Computed values

With SCAN, we obtain for Ga2Al2P3Sb (No. 160) an electron effective mass m* of 0.16 m_e.
With LDA+U, we obtain for NaBTiO4 (I-4) (remark: doubtful) an electron effective mass m* of 1.85 m_e.
With SOGGA11, we obtain for BaCaBiTaO6 (No. 146) an electron effective mass m* of 1.15 m_e.
With GGA-PBEsol, we obtain for LuInOSe2 (P4/nmm) an electron effective mass m* of 0.12 m_e.
Calculations on Li4AgI5 (No. 160) with GGA-PBEsol yield an electron effective mass m* of 0.32 m_e.
With GGA-PBEsol, we obtain for Sr3Ga3Ge2SbO14 (No. 150) an electron effective mass m* of 0.37 m_e.
With rVV10, we obtain for Sn2Ge2SSe3 (No. 6) an electron effective mass m* of 0.30 m_e.
With DFT-LDA, we obtain for KNaYScTe4 (No. 10) (remark: doubtful) an electron effective mass m* of 0.50 m_e.
With mBEEF, we obtain for Ca4H5F3 (No. 215) an electron effective mass m* of 1.38 m_e.
With r2SCAN meta-GGA, we obtain for AuCNS (No. 58) an electron effective mass m* of 0.81 m_e.
With r2SCAN meta-GGA, we obtain for AgSb3O6 (No. 10) an electron effective mass m* of 0.68 m_e.
Calculations on MgBeSn2As4 (No. 82) with r2SCAN meta-GGA (remark: doubtful) yield an electron effective mass m* of 0.09 m_e.
With MS2, we obtain for LiScAuAl (F-43m) an electron effective mass m* of 0.73 m_e.
With rVV10, we obtain for La2ScSbTe6 (No. 8) an electron effective mass m* of 0.57 m_e.
With LDA+U, we obtain for KLaPo2 (P63/mmc) an electron effective mass m* of 0.52 m_e.
Calculations on K2Na2HfTe4 (No. 21) with r2SCAN meta-GGA yield an electron effective mass m* of 1.21 m_e.